Relaxed structures from a DFT study of these cases:
- the sublimation Al2(C6H15OSi)4H2(s) → Al2(C6H15OSi)4H2(g) (C6H15OSi has SMILES CC(C)(C)[Si](C)(C)[O-]); molecular crystal
- the sublimation 1/2 Al2(C6H15OSi)4H2(s) → AlC12H31O2Si2(g) (C6H15OSi has SMILES CC(C)(C)[Si](C)(C)[O-]); molecular crystal
- solid Al2(C6H15OSi)4H2 (C6H15OSi has SMILES CC(C)(C)[Si](C)(C)[O-]); molecular crystal
- gaseous Al2(C6H15OSi)4H2 (C6H15OSi has SMILES CC(C)(C)[Si](C)(C)[O-])
- gaseous AlC12H31O2Si2, the monomer of Al2(C6H15OSi)4H2 (C6H15OSi has SMILES CC(C)(C)[Si](C)(C)[O-])

They can include metastable forms, forms that only their symmetry keeps from distorting, and reference structures, such as a clean host or a free molecule. Many lattices were held, and may come from another functional.

The crystal (Al2(C6H15OSi)4H2), relaxed in rev-vdW-DF2 with the lattice free:
{"group": "Pbcn", "cell": {"a": 10.273, "b": 15.94, "c": 22.12}, "sites": [["Al", "8d", 0.0931, 0.3259, 0.2942], ["C", "8d", 0.0816, 0.2658, 0.0573], ["C", "8d", 0.0838, 0.4022, 0.8408], ["C", "8d", 0.1308, 0.081, 0.9201], ["C", "8d", 0.1374, 0.1854, 0.7067], ["C", "8d", 0.1542, 0.0406, 0.2893], ["C", "8d", 0.1579, 0.0717, 0.4434], ["C", "8d", 0.1588, 0.4718, 0.4629], ["C", "8d", 0.1763, 0.2529, 0.5624], ["C", "8d", 0.1785, 0.1599, 0.1286], ["C", "8d", 0.1967, 0.2467, 0.0996], ["C", "8d", 0.2028, 0.4381, 0.1291], ["C", "8d", 0.2274, 0.0074, 0.9204], ["H", "8d", 0.0025, 0.4149, 0.8721], ["H", "8d", 0.0126, 0.2661, 0.4187], ["H", "8d", 0.0422, 0.3945, 0.7952], ["H", "8d", 0.0454, 0.0679, 0.8912], ["H", "8d", 0.0498, 0.1778, 0.6784], ["H", "8d", 0.0731, 0.0045, 0.7921], ["H", "8d", 0.0736, 0.0884, 0.415], ["H", "8d", 0.075, 0.2172, 0.0218], ["H", "8d", 0.0885, 0.1562, 0.1557], ["H", "8d", 0.0891, 0.4758, 0.9661], ["H", "8d", 0.0915, 0.2722, 0.5897], ["H", "8d", 0.0932, 0.3268, 0.0342], ["H", "8d", 0.094, 0.0927, 0.9664], ["H", "8d", 0.1051, 0.4157, 0.4477], ["H", "8d", 0.1139, 0.4478, 0.1021], ["H", "8d", 0.1157, 0.1031, 0.3009], ["H", "8d", 0.1211, 0.0614, 0.4899], ["H", "8d", 0.1288, 0.3419, 0.8537], ["H", "8d", 0.1317, 0.1385, 0.7432], ["H", "8d", 0.1327, 0.2482, 0.7276], ["H", "8d", 0.1553, 0.1907, 0.543], ["H", "8d", 0.1595, 0.2472, 0.3255], ["H", "8d", 0.1728, 0.1111, 0.0931], ["H", "8d", 0.1763, 0.1396, 0.9039], ["H", "8d", 0.1846, 0.2974, 0.5243], ["H", "8d", 0.1861, 0.0431, 0.2418], ["H", "8d", 0.1948, 0.459, 0.5092], ["H", "8d", 0.2021, 0.4843, 0.1661], ["H", "8d", 0.2126, 0.0484, 0.5999], ["H", "8d", 0.2234, 0.1266, 0.4448], ["H", "8d", 0.2391, 0.3566, 0.6583], ["O", "8d", 0.0858, 0.3189, 0.2105], ["O", "8d", 0.1403, 0.4235, 0.3169], ["Si", "8d", 0.2077, 0.4892, 0.8407], ["Si", "8d", 0.2117, 0.3296, 0.1608]]}

A free molecule (2 Al, 24 C, 62 H, 4 O and 4 Si atoms), relaxed in rev-vdW-DF2:
96
pbc="F F F"
H -0.564 -2.627 -4.075
H 0.223 -3.772 -5.191
H 0.58 -2.033 -5.309
H 1.077 -5.157 -3.292
H 0.293 -4.07 -2.119
H 2.033 -4.441 -1.975
H 3.691 -3.511 -3.715
H 3.099 -2.517 -5.072
H 2.713 -4.252 -5.004
H 0.145 2.572 4.145
H 0.936 3.925 4.994
H 1.738 2.338 4.916
H -0.071 4.099 2.082
H 0.751 5.398 2.983
H 1.376 4.89 1.396
H 3.686 4.483 2.464
H 3.837 3.431 3.896
H 3.026 5.008 4.03
H -4.007 3.333 -3.163
H -2.96 4.63 -2.528
H -4.629 4.464 -1.939
H -4.632 1.318 -1.673
H -5.32 2.488 -0.523
H -4.126 1.293 0.036
H -2.672 3.197 0.994
H -3.916 4.339 0.451
H -2.225 4.579 -0.046
H -1.789 -4.096 4.146
H -0.713 -5.114 3.15
H -2.468 -5.398 3.142
H -3.35 -2.369 3.027
H -4.055 -3.723 2.113
H -3.448 -2.29 1.249
H -1.953 -3.807 -0.21
H -2.624 -5.2 0.658
H -0.86 -4.985 0.569
H 2.176 0.932 -3.017
H 2.973 -0.084 -4.235
H 1.223 0.218 -4.341
H 3.205 -0.801 -0.658
H 4.153 -1.638 -1.908
H 3.147 -2.573 -0.776
H 3.197 -0.225 2.106
H 4.063 1.011 3.042
H 2.577 0.283 3.696
H 2.935 1.61 -0.383
H 3.993 2.711 0.526
H 2.473 3.313 -0.177
H -2.842 0.561 -3.343
H -1.075 0.573 -3.569
H -2.047 1.947 -4.132
H 0.003 3.587 -0.708
H -0.382 4.033 -2.391
H 0.668 2.634 -2.055
H -1.366 -1.116 4.057
H 0.321 -0.672 3.697
H -0.037 -2.222 4.485
H 1.135 -3.437 0.515
H 1.442 -3.893 2.211
H 1.939 -2.291 1.613
H -2.421 -1.717 -1.421
H -2.18 1.111 2.201
O 0.354 -1.251 -1.706
O 0.561 1.371 1.551
O -1.387 0.811 -0.553
O -0.882 -1.109 0.938
C 0.381 -2.852 -4.598
C 1.22 -4.239 -2.692
C 2.835 -3.341 -4.388
C 1.12 3.05 4.343
C 0.917 4.521 2.329
C 3.166 4.131 3.371
C -3.735 3.895 -2.255
C -4.395 1.953 -0.804
C -2.995 3.813 0.139
C -1.694 -4.61 3.176
C -3.255 -2.961 2.101
C -1.816 -4.447 0.677
C 2.052 0.031 -3.641
C 3.194 -1.646 -1.367
C 3.06 0.642 2.774
C 2.941 2.454 0.326
C 1.543 -3.047 -3.609
C 1.809 3.489 3.04
C -1.946 1.202 -3.326
C -0.221 3.183 -1.708
C -0.393 -1.51 3.723
C 1.154 -3.06 1.55
C -3.279 2.965 -1.115
C -1.881 -3.645 1.99
Al -1.117 -0.991 -0.891
Al -0.979 0.715 1.246
Si 1.741 -1.472 -2.551
Si 2.043 1.971 1.909
Si -1.71 2.052 -1.673
Si -0.5 -2.343 2.048

A free molecule (2 Al, 24 C, 62 H, 4 O and 4 Si atoms), relaxed in rev-vdW-DF2:
96
pbc="F F F"
H 2.168 -4.066 3.9
H 2.374 -2.552 4.811
H 3.695 -3.154 3.783
H -0.002 -3.076 2.892
H 0.053 -1.502 2.044
H 0.276 -1.58 3.81
H 2.229 -0.219 1.865
H 3.745 -0.866 2.558
H 2.437 -0.316 3.632
H -3.381 2.446 -0.363
H -4.287 3.841 0.269
H -4.55 2.224 0.967
H -1.209 3.744 0.029
H -2.157 5.106 0.666
H -0.838 4.417 1.642
H -2.516 4.099 3.579
H -4.027 3.192 3.311
H -3.797 4.784 2.551
H 4.705 2.886 -2.702
H 4.031 4.175 -1.669
H 3.846 4.26 -3.434
H 3.138 1.204 -3.881
H 2.387 2.61 -4.672
H 1.376 1.436 -3.796
H 1.461 4.498 -1.553
H 0.375 3.344 -2.375
H 1.364 4.471 -3.329
H -4.995 -2.547 -3.435
H -4.531 -3.327 -1.907
H -3.633 -3.69 -3.406
H -4.388 -0.959 -0.867
H -4.818 -0.261 -2.448
H -3.352 0.286 -1.617
H -2.005 -0.278 -3.749
H -3.509 -0.824 -4.528
H -2.1 -1.909 -4.465
H 1.8 -5.282 -0.013
H 1.924 -5.45 1.751
H 0.475 -4.712 1.029
H 4.467 -3.773 -0.184
H 4.676 -4.013 1.566
H 4.806 -2.381 0.866
H -3.529 0.719 3.658
H -3.805 0.072 2.023
H -2.511 -0.603 3.044
H 0.093 0.97 3.568
H -0.916 2.231 4.312
H 0.252 2.659 3.037
H 4.246 0.081 -1.811
H 4.011 -0.07 -0.052
H 4.962 1.282 -0.711
H 1.296 3.183 0.616
H 3.049 3.479 0.68
H 2.355 2.052 1.489
H -2.664 -1.847 0.778
H -1.462 -3.153 0.825
H -3.108 -3.487 0.233
H -0.518 -3.548 -3.301
H -1.514 -4.65 -2.316
H 0.03 -4.051 -1.682
H 1.797 -1.496 -2.953
H -1.255 1.653 -1.992
O 1.836 -2.165 -0.202
O -1.081 0.906 0.732
O 1.23 0.591 -1.076
O -0.591 -1.068 -1.386
C 2.6 -3.052 3.851
C 0.503 -2.096 2.857
C 2.648 -0.834 2.678
C -3.781 2.901 0.558
C -1.656 4.161 0.947
C -3.281 3.845 2.828
C 3.85 3.568 -2.573
C 2.344 1.961 -3.779
C 1.361 3.833 -2.426
C -4.131 -2.889 -2.836
C -3.971 -0.602 -1.823
C -2.662 -1.149 -3.896
C 1.571 -4.787 0.945
C 4.258 -3.335 0.805
C -3.026 0.329 2.758
C -0.47 1.894 3.362
C 2.023 -2.239 2.681
C -2.667 3.19 1.579
C 4.076 0.65 -0.883
C 2.281 2.692 0.597
C -2.299 -2.738 0.244
C -0.854 -3.768 -2.276
C 2.51 2.811 -2.508
C -3.188 -1.703 -2.56
Al 1.255 -1.218 -1.491
Al -0.605 0.71 -0.894
Si 2.404 -3.1 1.018
Si -1.788 1.563 2.062
Si 2.524 1.696 -0.968
Si -1.744 -2.318 -1.491

A free molecule (1 Al, 12 C, 31 H, 2 O and 2 Si atoms), relaxed in rev-vdW-DF2:
48
pbc="F F F"
H -0.248 -2.408 -3.035
H -0.71 -3.222 1.037
H -0.89 -3.336 2.805
H 0.382 -4.267 1.979
H -0.747 -0.863 3.06
H -0.568 -0.642 1.304
H 0.63 0.064 2.419
H 2.257 -1.456 3.702
H 2.157 -3.227 3.522
H 0.857 -2.341 4.351
H -2.358 4.255 -1.918
H -2.016 3.951 -0.195
H -3.669 3.761 -0.823
H -3.027 2.304 -3.459
H -4.287 1.8 -2.308
H -3.045 0.635 -2.835
H -2.549 0.198 -0.33
H -3.778 1.409 0.103
H -2.125 1.558 0.743
H 3.724 -3.575 -0.257
H 3.633 -3.813 1.502
H 2.378 -4.501 0.441
H 3.885 -0.522 0.044
H 3.85 -0.688 1.813
H 2.675 0.371 0.994
H -0.623 2.481 -4.231
H 1.031 2.647 -3.599
H -0.183 3.893 -3.237
H 0.365 1.862 0.54
H 0.517 3.477 -0.195
H 1.661 2.189 -0.635
O 1.179 -1.854 -0.668
O -0.278 0.25 -2.111
Al 0.213 -1.358 -1.958
C -0.151 -3.302 1.983
C -0.009 -0.816 2.238
C 1.569 -2.295 3.506
C -2.601 3.604 -1.063
C -3.217 1.689 -2.564
C -2.71 1.274 -0.147
C 3.031 -3.629 0.598
C 3.216 -0.585 0.918
C -0.033 2.809 -3.361
C 0.606 2.396 -0.392
C 0.809 -2.117 2.181
C -2.341 2.121 -1.376
Si 2.042 -2.039 0.727
Si -0.503 1.859 -1.812

A free molecule (1 Al, 12 C, 31 H, 2 O and 2 Si atoms), relaxed in rev-vdW-DF2:
48
pbc="F F F"
H -2.154 -1.034 -3.021
H -1.16 0.414 2.722
H -2.891 0.829 2.718
H -1.973 0.828 1.192
H -3.449 -1.333 3.902
H -1.73 -1.787 3.93
H -2.939 -2.902 3.239
H -4.155 -2.285 1.057
H -3.733 -0.791 0.185
H -4.601 -0.702 1.736
H 3.149 3.498 -0.771
H 4.156 2.285 -1.605
H 4.055 2.292 0.171
H 1.023 2.763 0.481
H 1.957 1.533 1.366
H 0.51 1.054 0.446
H 1.968 -0.701 -0.762
H 3.372 -0.144 0.176
H 3.462 -0.194 -1.601
H -0.794 -4.35 0.044
H -1.729 -4.424 1.553
H -2.52 -3.921 0.038
H 1.311 -2.491 1.279
H 0.461 -2.575 2.837
H 0.841 -0.993 2.109
H -0.142 3.655 -1.563
H -0.062 3.622 -3.34
H 1.309 4.257 -2.402
H 3.15 2.209 -3.965
H 1.712 1.607 -4.82
H 2.756 0.473 -3.934
O -0.934 -1.282 -0.477
O 0.014 0.668 -2.434
Al -1.052 -0.565 -2
C -2.098 0.303 2.154
C -2.652 -1.841 3.329
C -3.811 -1.247 1.186
C 3.471 2.443 -0.756
C 1.385 1.723 0.437
C 2.795 0.028 -0.752
C -1.589 -3.851 0.622
C 0.52 -2.023 1.886
C 0.528 3.48 -2.42
C 2.322 1.485 -3.911
C -2.481 -1.173 1.954
C 2.276 1.476 -0.792
Si -1.115 -2.066 0.964
Si 1.261 1.752 -2.385
